compound & case & functional & remark & C_Q (e²qQ/h) of ⁶⁷Zn [MHz] & asymmetry parameter η of the electric field gradient tensor \\
\hline
low-density a-InGaZnO₄ (ρ = 5.24 g/cm³) & Zn atom (bonded to 4 O at 1.90 to 2.01 Å), pristine structure from quench run 3 & r2SCAN & such values missed their lab check; a learned potential made the glass & -14.9 & 0.30 \\